Simulation summary

## Hf2NiCu3AlGa (P3m1), 3 + 3 superlattice
r²SCAN results
density of electronic states g(E) within roughly 0.4 eV on either side of the Fermi level: 0.404 states/eV per atom